First-principles data

compound	symmetry	system	theory	remark	CBM depth below vacuum [eV]	experiment
C2K2Pt (11-20)	P-3m1	film 10.2 angstroms in thickness	HSE06@PBE	-	1.55	-
In4Ga2TeSe5	-	sheet	HSE06	-	3.95	-
HfTiO4	-	(001) film, about 7 Å thick (on the ordered crystal's own axes), with Te for the outermost O	TPSS	-	4.59	-
O3-NaScO2	R-3m	(11-20) surface, 7.9 Å film	PBEsol	-	1.52	-
CdH2SnSr (11-20)	P3m1	film 11.9 angstroms in thickness	LDA	-	4.16	-
Bi2Sb2STe5	Pm	sheet, 3 layers	PBE+D3(BJ)	doubtful	4.89	-
titania (TiO2)	-	(101) film, approximately 10 Å thick	PBE	-	4.56	-
O8PbSn3 (010)	Cmmm	film 10.4 angstroms in thickness	revPBE+D3(BJ)	-	7.04	-
Ca2ClSb (11-20)	P3m1	film 6.9 angstroms in thickness	PBEsol	-	2.88	-
AlGaO3 (0001)	R-3	film 13.3 angstroms in thickness	HSE06@PBE	-	2.37	-
indium monotelluride (InTe)	-	sheet	PBEsol	-	3.81	-
Bi2O2BrCl	Imma	sheet, 1 layer	r2SCAN+D3(BJ)	-	4.58	-
Cd2MgSeTe2 (11-20)	P3m1	film 8.9 angstroms in thickness	PBEsol	-	3.81	-
ZnO	P42/mnm	(110) surface, 5.9 Å film	r2SCAN	-	4.61	ZnO (P63mc): electron affinity = 4.35 eV (approximate)
GaN	-	(110) film, about 10 Å thick, with Al for the outermost Ga	PBE	-	3.62	-
ordered Na1.5Li1.5Sb (11-20)	P3m1	film 7.6 angstroms in thickness	PBE	-	2.69	-
O5Sn2Zn (001)	Cmcm	film 5.1 angstroms in thickness	PBE	-	5.97	-
tellurium monoiodide (TeI)	-	Cl on the I site (2-fold site) in a sheet, 1 of 16 replaced	HSE03	-	4.52	-
PbSe5Sn4 (110)	I4/mmm	film 6.0 angstroms in thickness	HSE03	-	3.16	-
Cd2SbPO6	-	sheet	PBEsol	doubtful	5.90	-
ferroelectric orthorhombic zirconium dioxide (100)	-	film 7.8 angstroms in thickness	LDA	-	4.15	ZrO2 (phase not stated): electron affinity = 2.5 eV
ordered Sc0.5Ga0.5N (11-20)	P3m1	film 6.7 angstroms in thickness	PBEsol	-	2.46	-
Al6As2PSb3	Cm	(010) surface, 18.7 Å film	PBE	-	4.37	-
ordered In0.5Ga0.5Se	R3m	sheet, 3-layer-thick film	PBE+D3(BJ)	doubtful	4.85	-